At the r2SCAN level, La$_6$CrO$_{12}$ in R$\bar{3}$ shows a total magnetic moment per atom of 0.00 μB/atom.
According to HSE06, Na$_3$ScGe$_2$Se$_6$ in C2 has a computed smallest valence-to-conduction band separation at the same k-point of 2.84 eV and a computed band gap including spin-orbit coupling of 2.73 eV.
According to r2SCAN+rVV10, a (0001)-oriented Ti$_3$(BO$_3$)$_4$ surface in R$\bar{3}$ has a semilocal ionization energy of 8.23 eV and a χ (semilocal DFT) of 5.63 eV.
According to r2SCAN, Ti$_3$Ga$_2$N$_2$ in I4/mmm has a total magnetic moment per atom of 0.00 μB/atom.
According to r2SCAN, CoTeSe in P21/c has a bulk modulus B of 85 GPa.
According to r2SCAN, PbHf$_2$O$_5$ in P2$_1$/c has a total magnetic moment per atom of 0.00 μB/atom.
According to r2SCAN+rVV10, the neutral N vacancy in Sc$_5$ZrN$_4$ in P6$_3$/mmc has a net magnetic moment of the vacancy supercell relative to the pristine supercell of 0.74 Bohr magnetons.
According to r2SCAN, NiZn$_2$ in C2/m has an enthalpy of formation of -0.17 eV atom⁻¹.
At the r2SCAN, against HSE06's band edges level, an interstitial H atom in LiCu$_3$SiSe$_4$ in Pnma shows a donor ionization energy of 1.07 eV, an acceptor energy level E$_A$ measured from the top of the valence band of 0.59 eV, a deepest defect energy level (above the VBM or below the CBM, whichever is closer) of 0.59 eV and a formation energy of interstitial H⁺ with the Fermi level at the valence band maximum of 1.09 eV.
According to r2SCAN, Bi3PdGe2O11 in Pnnn (remark: the magnetic order is undecided) has a maximum local magnetic moment of 0.12 Bohr magnetons, a μ$_{0M}$ of 0.05 T and a magnitude of the spin polarization at the Fermi level of 1 %.
According to r2SCAN+U+rVV10, BaNi$_3$Co$_2$O$_{10}$ in C2/m has a total magnetic moment per atom of 0.00 μB/atom.
At the r2SCAN+rVV10 level, a (10$\bar{1}$2)-oriented Ni$_8$In$_3$GaTaTe$_8$ surface in P6$_3$/mmc (non-spin-polarized) shows an electron work function of 4.71 eV.
According to r2SCAN+rVV10, a (11$\bar{2}$0)-oriented KNbTe$_2$ surface in P$\bar{6}$m2 has an E$_{vac}$ − E$_{VBM}$ of 3.58 eV.
At the r2SCAN level, Ba$_2$Ac$_3$AsS$_4$ in I4/mmm shows a total magnetic moment per atom of 0.00 μB/atom.
At the r2SCAN+rVV10 level, a (11$\bar{2}$0)-oriented MgSi$_4$C$_4$O surface in R3m shows a specific surface energy of 3.05 J/m^2.
At the r2SCAN level, Mg$_3$Ti$_4$N$_4$ in P$\bar{3}$m1 shows a bulk modulus B of 141 GPa.
At the r2SCAN level, a (100)-oriented ScTaGe$_4$ surface in Amm2 shows a r2SCAN E$_{ads}$(H$_2$, molecular) of -0.53 eV.
At the r2SCAN level, LaTa$_3$O$_9$ in Pmma shows a density ρ of 7.53 g/cc, a formation energy ΔE$_{cp}$ relative to the most competing phases of 16 meV atom⁻¹ and an atomisation energy per atom of 7.40 eV atom⁻¹.
At the r2SCANh level, La4OsMo5O24 in P1 shows a computed smallest valence-to-conduction band separation at the same k-point of 2.60 eV and a density ρ of 5.23 g/cc.
At the r2SCAN level, Ba$_2$MnPd$_2$ in P$\bar{3}$m1 shows a volume of 33.5 A^3/atom.
According to r2SCAN, a (11$\bar{2}$2)-oriented CuSb surface in P$\bar{3}$m1 (remark: perhaps lowered by a distortion) has a specific surface energy of 0.03 J/m^2.
At the r2SCAN level, FeGa in P4/mmm shows a modulus of rigidity (G) of 76 GPa and a Young's modulus E of 192 GPa.
According to r2SCAN, a (011)-oriented Cu$_6$PtO$_8$ surface in P$\bar{1}$ has a specific surface energy of 1.14 J/m^2.
At the r2SCAN level, Hf$_7$TeO$_{16}$ in P1 shows a modulus of rigidity (G) of 95 GPa and a Young's modulus E of 245 GPa.
According to r2SCAN, the (011) surface of ScNi2Pt9CuZn3 in Pmmm has a specific surface energy of 1.68 J/m^2.
According to r2SCAN, Fe2CoNiP8 in P1 has a computed band gap of 0.00 eV.
At the r2SCANh level, NaAcMg$_4$Zn$_{12}$N$_{12}$ in R3 shows an enthalpy of formation of -0.31 eV atom⁻¹.
According to r2SCAN+rVV10, GeOsS in Pmn2$_1$ has a modulus of rigidity (G) of 124 GPa and a Young's modulus E of 302 GPa.
At the r2SCAN level, BaLaPd4Ge2Si2 in P4/mmm shows a volume of 20.1 A^3/atom.
According to learned potential, on a structure that it relaxed and DFT didn't, a (0001)-oriented CaCdHf$_2$O$_6$ surface in R$\bar{3}$ has a F adsorption energy from a machine-learned potential (geometry optimized with that potential, not DFT) of 2.38 eV.
At the r2SCANh level, KAcTe$_2$ in R$\bar{3}$m shows an enthalpy of formation of -1.85 eV atom⁻¹.
According to a fit to the RPA's screening (on r2SCAN's bands), BaInGe$_4$N$_7$ in P6$_3$mc has a range-separation parameter μ of 1.40 Å⁻¹.